Calculations on Al1 B4 Mg1 (space group Immm) with r2SCAN yield a root-mean-square Fermi velocity of 11.80 10⁵ m/s. Calculations on C2 N1 Ti6 (space group P4_2/mnm) with r2SCAN yield a root-mean-square Fermi velocity of 3.31 10⁵ m/s, a plasma frequency along a of 3.34 eV, a plasma frequency along b of 3.34 eV and a plasma frequency along c of 3.92 eV. Calculations on BiSn2O6 (space group P42/mnm) with r2SCAN yield a root-mean-square Fermi velocity of 3.21 10⁵ m/s, a plasma frequency along a of 2.54 eV, a plasma frequency along b of 2.54 eV and a plasma frequency along c of 1.12 eV. With r2SCAN, we obtain for As2 Ge3 (space group R-3m) a root-mean-square Fermi velocity of 9.84 10⁵ m/s, a plasma frequency along a of 6.09 eV, a plasma frequency along b of 6.09 eV and a plasma frequency along c of 6.61 eV.